compound & symmetry & system & method & remark & result \\
\hline
Zr2PtNiSn2 & R3m & (11-20) surface, 6.7 Å film & PBE & - & surface energy γ 1.75 J/m^2 \\
GaTe & R3m & sheet, 2 layers & PBE+D3(BJ) & - & harmonic mean of the directional hole effective masses 1.104 mₑ \\
Mg4ZnO5 & I4/mmm & (110) surface, 8.5 Å film & PBEsol & - & E_vac − E_VBM 4.85 eV \\
monoclinic Al3SiSnY2 & Cm & Sb atom occupying a Sn lattice site (Sb(Sn)), 1 of 4 replaced & r2SCAN & - & N(E) within ~0.4 eV of E_F 0.265 states/eV per atom \\
monoclinic C3Hf2Ti & P2/m & - & PBE & - & N(E) within ~0.4 eV of E_F 0.144 states/eV per atom \\
orthorhombic CoGeNiSi & Pmc21 & - & r2SCAN & - & N(E) within ~0.2 eV of E_F 0.301 states/eV per atom \\
tetragonal AgKO & I4/mmm & - & PBEsol & - & heat of formation -0.80 eV/atom \\
tetragonal O6PbSnTi2 & P4mm & - & r2SCAN & - & a 5.414 Å; unit cell dimension c 4.537 Å \\
tricopper silicide & - & (100) thin film, ~7 Å thick, outermost Cu replaced by Au & PBE & - & N(E) within ~0.2 eV of E_F 0.349 states/eV per atom \\
rhombohedral lithium selenogallate(11-20) & R3m & 8.1 Å slab & optB88-vdW & - & E_vac − E_VBM 5.81 eV \\
MgZn2S2Se & P3m1 & neutral Mg interstitial, under +1.5% of biaxial strain in the (0001) plane (on the ordered crystal's own axes), 24-atom cell, from the pure elements & AM05 & doubtful: it includes the strain energy of another functional's geometry & defect formation energy 1.53 eV \\
ordered Hf0.5Ti0.5Si & - & (010) thin film, approximately 10 Å thick, indexed in the ordered unit cell, with Nb on the outermost Hf sites & PBE & - & magnetization M 0.06 μ_B/atom \\
monoclinic ordered Hf0.5Zr0.5O2(100) & P21 & 10.1 Å slab & HSE06@PBE & - & E_vac − E_VBM 8.24 eV \\
monoclinic ordered Sn0.2Ge0.8 & C2/m & - & LDA & doubtful: it includes the strain energy of another functional's geometry & heat of formation 0.05 eV/atom \\
NaCl-type tin monoarsenide & - & - & PET-OMAD-S (machine-learned potential) & - & modulus of rigidity (Hill average) 29.37 GPa; Young's modulus (Voigt–Reuss–Hill average) 77.20 GPa; elastic tensor component C11 134.7 GPa; elastic tensor component C12 36.55 GPa; elastic tensor component C44 20.56 GPa; Poisson's ratio ν_H in the Hill approximation 0.314 \\
zinc-blende GaP & F-43m & neutral Ga vacancy, 32-atom cell & r2SCAN+D3(BJ) & doubtful: the moment doesn't fit the electron count, so bands are partly filled on this k-mesh & net spin magnetic moment per cell 1.889 μ_B; largest local magnetic moment (spin contribution) 0.158 μ_B \\